Computed values

When wurtsalt ZnZrN2 is calculated with HSE06 with spin-orbit coupling, the spin splitting at the conduction edge in HSE06 is 4 meV, the band gap with spin-orbit coupling in HSE06 is 3.18 eV, the spin splitting at the valence edge in HSE06 is 0.000 meV, the linear coefficient of the valence edge's spin splitting in HSE06 is 0.02 eV Å, the excess of the least direct gap over the band gap with spin-orbit coupling in HSE06 is 0.73 eV and the valley splitting of the valence edge in HSE06 is 0.000 meV.

We ran a learned potential, harmonic, on a structure that the potential relaxed and DFT didn't on Nb3S2 (I4/mmm) and found that its lowest optical phonon at Γ (negative if imaginary) by a learned potential is 83 cm⁻¹, its highest phonon at Γ without the LO shift by a learned potential is 326 cm⁻¹, its lowest phonon among the waves that double the cell (negative if imaginary) by a learned potential is 51 cm⁻¹, its most imaginary phonon (negative, or 0 if there is none) by a learned potential is 0 cm⁻¹, its top of the phonon spectrum by a learned potential is 344 cm⁻¹ and its mean phonon frequency by a learned potential is 216 cm⁻¹.

When Ca2GeO4 (P21/c) is calculated with DFT (r2SCAN), the net moment is 0.0 μB per atom.

We ran hybrid DFT (HSE06) on ordered CdSe0.2S0.8 (Cmc21) and found that its calculated band gap is 2.1 eV.

When MoAlSi (P3212) is calculated with r²SCAN, harmonic, the lowest optical phonon at Γ (negative if imaginary) by r2SCAN is 120 cm⁻¹, the highest phonon at Γ without the LO shift by r2SCAN is 409 cm⁻¹, the lowest phonon among the waves that double the cell (negative if imaginary) by r2SCAN is 82 cm⁻¹, the most imaginary phonon (negative, or 0 if there is none) by r2SCAN is 0 cm⁻¹, the top of the phonon spectrum by r2SCAN is 440 cm⁻¹ and the mean phonon frequency by r2SCAN is 274 cm⁻¹.

When Ti5In2Sb (I4/mmm) is calculated with DFT (r2SCAN), the width of the hyperbolic range of photon energy is 0.00 eV, the chroma C* is 5, the lightness L* is 78, the redness a* is 3, the yellowness b* is 4 and the least plasma energy over polarisations is 1.75 eV.

When W4Mo5(110) (I4/mmm) is calculated with DFT (r2SCAN), the surface energy is 3.2 J/m².

When ordered InSb0.75P0.25 (Pmm2) is calculated with DFT (r2SCAN), the free path beyond which half of the heat is carried at 300 K by the Boltzmann equation in r2SCAN is 290.2 nm and the share of the heat-carrying phonons' scattering that is by four-phonon collisions at 300 K by the Boltzmann equation in r2SCAN is 17.2 %.

We ran DFT (r2SCAN) on GdMoO5(010) (P21/c) and found that its surface energy is 0.4 J/m².

When Sc2CoP (Amm2) is calculated with DFT (r2SCAN), the depth of absorption at 30.4 nm by TDDFT is 7.8 nm, the depth of absorption at 58.4 nm by TDDFT is 24.3 nm, the reflectance at 30.4 nm by TDDFT is 2.8 % and the reflectance at 58.4 nm by TDDFT is 4.6 %.

We ran DFT (r2SCAN) on CuCoS4(100) (P21/c) and found that its surface energy is 0.3 J/m².

When CuMg2InS4 (I-42m) is calculated with r²SCAN+rVV10, the lattice thermal conductivity in its best direction at 300 K by the Boltzmann equation in r2SCAN is 9.37 W/(m K).

We ran DFT (r2SCAN) on calcium stannate(112) (I4/mcm) (remark: perhaps lowered by a distortion) and found that its surface energy is 1.3 J/m².

We ran DFT (r2SCAN) on cubic double perovskite lead magnesium tungstate and found that its bulk modulus is 147 GPa.

We ran DFT (PBEsol) on the (310) surface of La4ThSb5 (I4/m) and found that its surface energy is 0.6 J/m².

When BaWN3 (P21/c) is calculated with DFT (r2SCAN), the net moment is 0.0 μB per atom.